Formula & Space group & Theory & Re ε$_r$ at 633 nm wavelength & Imaginary permittivity ε″ at 633 nm \\
\hline
La-Ni compound LaNi$_2$ & C2/m & r2SCAN & 1.4 & 23 \\
Ba-Sr-Pd-Au compound Ba$_2$Sr$_2$PdAu$_2$ & C2/m & r2SCAN & -3.6 & 8.5 \\
RhCuSn4 & I4/mcm & r2SCAN & -3.8 & 32 \\
Ca-Rh-Zn-Ga compound Ca$_2$Rh$_4$ZnGa$_3$ & P-4m2 & r2SCAN & -7.5 & 18 \\
Ho-Pd-Bi compound HoPdBi & F-43m & r2SCAN & 17 & 16 \\
Ti-Pt-Cu compound TiPt$_8$Cu$_2$ & C2/m & r2SCAN & -12 & 37 \\
strontium platinum gold germanide (Sr$_2$PtAu$_3$Ge$_4$) & P-4m2 & r2SCAN & -5.2 & 12 \\
potassium molybdenum sulfide (KMo$_3$S$_3$) & P6$_3$/m & r2SCAN+rVV10 & 13 & 3.6 \\
palladium arsenide (Pd$_5$As) & C2/m & r2SCAN & -8.1 & 21 \\
Mg-Pt-Ag compound Mg$_6$PtAg & R-3m & r2SCAN & -9.4 & 27 \\
Y-Ni-In compound Y$_2$Ni$_2$In & Cmmm & r2SCAN & -4.6 & 16 \\
Ba-Ag-Zn compound Ba$_3$Ag$_3$Zn$_8$ & Immm & r2SCAN & -6.2 & 14 \\